| Crystal | Symmetry | Method | Result |
|---|---|---|---|
| FrTmHgSe3 | Cmcm, #63 | r2SCAN+rVV10 | energy separation ΔE to the next valence band 0.06 eV |
| Ti4ZnInO2 | P-6m2, #187 | r2SCAN | Drude plasma frequency 2.81 eV; rms Fermi velocity ⟨v_F²⟩^(1/2) 2.52 ×10⁵ m/s; resistivity–mean free path product (ρλ) 17.0 ×10⁻¹⁶ Ω m²; minimum plasma frequency 2.73 eV; ħω_p (max) 2.84 eV; resistivity scaling figure of merit ρλ for the best axis 16.2 ×10⁻¹⁶ Ω m² |
| BaAcSbTe | R3m, #160 | r2SCAN+rVV10 | average volume per atom 41 Å³/atom |
| MgIn2Sn | P4/mmm, #123 | r2SCAN | Drude plasma frequency 8.92 eV; rms Fermi velocity ⟨v_F²⟩^(1/2) 13.2 ×10⁵ m/s; resistivity–mean free path product (ρλ) 8.61 ×10⁻¹⁶ Ω m²; minimum plasma frequency 8.72 eV; ħω_p (max) 9.31 eV; resistivity scaling figure of merit ρλ for the best axis 8.12 ×10⁻¹⁶ Ω m² |
| Ti2FeGa2 | I4_1/amd, #141 | r2SCAN | fractional change in magnetic moment per fractional change in volume 23.8; incompressibility K 113 GPa |
| Sr2LuOsO6 | P2_1/c, #14 | r2SCAN shifted to the HSE06 gap | real part of the refractive index for E ∥ b at 589 nm 2.28; n (λ = 589 nm, E at 6° to a) 2.28; refractive index at 589 nm for light polarized nearly perpendicular to the ab plane 2.36 |
| NaTiO(PO4) | P21/c | r2SCAN | elastic shear modulus 58.5 GPa; E 146 GPa; Poisson's ratio σ 0.25; volumetric mass density 3.35 g/cm³; incompressibility K 91.5 GPa; universal elastic anisotropy index 0.78 |
| Ca2MnGe2 | C2/m, #12 | r2SCAN | product of resistivity and electron mean free path along the least favourable axis 393 ×10⁻¹⁶ Ω m² |
| V3GaN | Pm-3m, #221 | r2SCAN | Drude plasma frequency 2.30 eV; rms Fermi velocity ⟨v_F²⟩^(1/2) 1.84 ×10⁵ m/s; resistivity–mean free path product (ρλ) 18.8 ×10⁻¹⁶ Ω m² |
| V6Zn7 | R-3m, #166 | r2SCAN | Fermi-level DOS projected onto V 3d orbitals (per eV per V atom) 0.90; Fermi-level DOS projected onto Zn 3d orbitals (per eV per Zn atom) 0.012 |
| (NH4)2CrF5·6H2O | P-3c1, #165 | r2SCAN+U+rVV10 | mh* along c 6.0 m_e |
| Zr3Co | Pnma, #62 | r2SCAN | Vzz at the Co nucleus 7.78 ×10²¹ V/m²; η of the EFG at Co 0.26; magnitude of the Co quadrupole coupling constant 79.0 MHz; highest zero-field quadrupole resonance frequency of the Co nuclei 16.8 MHz |